At the HSE03 level, the (101) facet of W2Mo (I4/mmm) (t_film = 11.9 Å) shows an average DOS within approximately ±0.2 eV of the Fermi level of 0.619 states/eV per atom. According to PBEsol, the (100) surface of ScPd7Ga2 (I4/mmm) (4.0 Å film) (remark: doubtful) has an average DOS within approximately ±0.2 eV of the Fermi level of 0.469 states/eV per atom. According to HISS, Ru2CoCuAl4 (P4mm) has an average DOS within approximately ±0.2 eV of the Fermi level of 0.291 states/eV per atom, a spin polarisation in the vicinity of the Fermi level of 6.50 % and a highest spin moment of any atom of 1.423 μ_B. According to TASK, the (10-10) facet of Ca2Pd3Sb (P63/mmc) (t_film = 4.8 Å) has an average DOS within approximately ±0.2 eV of the Fermi level of 0.565 states/eV per atom. According to HISS+SOC, the (11-20) facet of PtB (P-3m1) (t_film = 6.1 Å) has an average DOS within approximately ±0.2 eV of the Fermi level of 0.171 states/eV per atom. At the vdW-DF3-opt2 level, Sc2InS (R3m) shows an average DOS within approximately ±0.2 eV of the Fermi level of 0.568 states/eV per atom and a ⟨v_F⟩ of 3.460 10⁵ m/s. According to r2SCAN, a (100) film of CaScSe2 (≈8-Å-thick layer, film plane {110} in the underlying cubic frame) has an average DOS within approximately ±0.2 eV of the Fermi level of 0.424 states/eV per atom. At the HSE06 level, the (110) facet of RuZn4 (I4/m) (t_film = 13.2 Å) shows an average DOS within approximately ±0.2 eV of the Fermi level of 0.168 states/eV per atom. At the GAM level, Ti2TaRu3 (Cmmm) shows an average DOS within approximately ±0.2 eV of the Fermi level of 0.543 states/eV per atom. According to LDA, Ti4SiC2S (P-6m2) has an average DOS within approximately ±0.2 eV of the Fermi level of 0.367 states/eV per atom. According to r2SCAN, the (010) facet of eta-AuSn4 (Ccce) (t_film = 11.7 Å) (remark: doubtful) has an average DOS within approximately ±0.2 eV of the Fermi level of 0.449 states/eV per atom. At the r2SCAN level, the (101) facet of Sc8InS4 (I4/m) (t_film = 6.9 Å) shows an average DOS within approximately ±0.2 eV of the Fermi level of 0.779 states/eV per atom. At the PBEsol level, the (10-10) surface of Fe2PtNi (R-3m) (4.5 Å film) shows an average DOS within approximately ±0.2 eV of the Fermi level of 1.010 states/eV per atom, a spin polarisation in the vicinity of the Fermi level of -53.26 % and a highest spin moment of any atom of 2.961 μ_B. At the HSE06 level, a (100) film of Fe4Ni5 (≈11-Å-thick layer, film plane {110} in the underlying cubic frame) (remark: doubtful: the run may have ended in a false, metastable or unconverged electronic or spin state) shows an average DOS within approximately ±0.2 eV of the Fermi level of 0.204 states/eV per atom and a spin polarisation in the vicinity of the Fermi level of -11.57 %. At the PBEsol level, the (110) facet of La3Ni4Si2 (C2/m) (t_film = 14.9 Å) shows an average DOS within approximately ±0.2 eV of the Fermi level of 0.806 states/eV per atom. At the PBEsol level, the (10-10) facet of Y3ZnGa3Ge2 (P-62m) (t_film = 6.1 Å) shows an average DOS within approximately ±0.2 eV of the Fermi level of 0.319 states/eV per atom.